{"compound": "ordered PbCdS1.5Se0.5", "space_group": "P4/mmm", "method": "PBEsol", "density of states within about 0.2 eV of the Fermi energy [states/eV per atom]": 0.141}
{"compound": "NaCl-type scandium phosphide", "method": "PBEsol", "density of states within about 0.2 eV of the Fermi energy [states/eV per atom]": 0.132, "relative energy E_rel vs. the NiAs-type polymorph [meV/atom]": -124.6}
{"compound": "cubic perovskite BaFeO3", "method": "r2SCAN+SOC", "density of states within about 0.2 eV of the Fermi energy [states/eV per atom]": 0.138, "largest local magnetic moment (spin contribution) [Bohr magnetons]": 3.449, "maximum absolute m_orb over all atomic sites [Bohr magnetons]": 0.015}
{"compound": "CrAl3", "space_group": "I4/mmm", "system": "uniaxial [001] strain of +1%", "method": "SOGGA11", "remark": "not the ground state", "density of states within about 0.2 eV of the Fermi energy [states/eV per atom]": 0.580, "DOS spin polarization near EF [%]": 26.62, "largest local magnetic moment (spin contribution) [Bohr magnetons]": 1.831}
{"compound": "YRu3AlSn", "space_group": "P-6m2", "method": "PBEsol", "remark": "doubtful", "density of states within about 0.2 eV of the Fermi energy [states/eV per atom]": 1.243}
{"compound": "InSnSb", "space_group": "R3m", "method": "HSE06", "density of states within about 0.2 eV of the Fermi energy [states/eV per atom]": 0.356}
{"compound": "Pt2Cu3Au3", "space_group": "P2/m", "system": "P2/m-ordered, unlike-pair fraction 67%", "method": "TM", "density of states within about 0.2 eV of the Fermi energy [states/eV per atom]": 0.351}
{"compound": "TaCr8", "space_group": "I4/mmm", "system": "[100], [001] shear strain component = +3.38%", "method": "PBEsol", "density of states within about 0.2 eV of the Fermi energy [states/eV per atom]": 0.622, "E_strain [meV/atom]": 3.855, "shear stress τ [GPa]": 3.134}
{"compound": "Hf2VS2Se4", "space_group": "P-3m1", "system": "uniaxial [0001] strain of -0.8%", "method": "v2-sregTM", "density of states within about 0.2 eV of the Fermi energy [states/eV per atom]": 0.246, "DOS spin polarization near EF [%]": 78.60, "largest local magnetic moment (spin contribution) [Bohr magnetons]": 1.282}
{"compound": "TiNb3CN3", "space_group": "R3m", "system": "-4.5% equibiaxial strain in (10-10)", "method": "rev-vdW-DF2", "density of states within about 0.2 eV of the Fermi energy [states/eV per atom]": 0.377}
{"compound": "RaCrS2", "space_group": "P4/nmm", "method": "r²SCAN", "density of states within about 0.2 eV of the Fermi energy [states/eV per atom]": 0.179, "DOS spin polarization near EF [%]": 100, "shear modulus (VRH average) [GPa]": 28.20, "Hill-averaged Young's modulus [GPa]": 72.22, "elastic constant C11 [GPa]": 103.2, "elastic constant C12 [GPa]": 57.30}
{"compound": "ZrVS3Se", "space_group": "Pm", "method": "vdW-DF", "density of states within about 0.2 eV of the Fermi energy [states/eV per atom]": 0.520, "DOS spin polarization near EF [%]": 88.74, "largest local magnetic moment (spin contribution) [Bohr magnetons]": 1.167}